Simulation summary

* V$_3$RuRh$_4$ (Amm2), 99Ru Mössbauer spectrum: r2SCAN chemical isomer shift of Ru relative to ruthenium metal 0.02 mm/s, Ru quadrupole interaction eQV_zz -0.19 mm/s, V$_{zz}$(Ru) -2.48 ×10²¹ V/m², EFG asymmetry parameter η at the Ru site 0.45
* Sc$_3$Ni$_2$Ru (P4/mmm), 99Ru Mössbauer spectrum: r2SCAN chemical isomer shift of Ru relative to ruthenium metal -0.06 mm/s, Ru quadrupole interaction eQV_zz 0.35 mm/s, V$_{zz}$(Ru) 4.47 ×10²¹ V/m², EFG asymmetry parameter η at the Ru site 0.00
* RuRh4 (I4/m), 99Ru Mössbauer spectrum: r2SCAN chemical isomer shift of Ru relative to ruthenium metal -0.08 mm/s, Ru quadrupole interaction eQV_zz 0.02 mm/s, V$_{zz}$(Ru) 0.26 ×10²¹ V/m², EFG asymmetry parameter η at the Ru site 0.00
* LaRuIrB2 (I-4m2), 99Ru Mössbauer spectrum: r2SCAN chemical isomer shift of Ru relative to ruthenium metal -0.17 mm/s, Ru quadrupole interaction eQV_zz 1.02 mm/s, V$_{zz}$(Ru) 13.2 ×10²¹ V/m², EFG asymmetry parameter η at the Ru site 0.00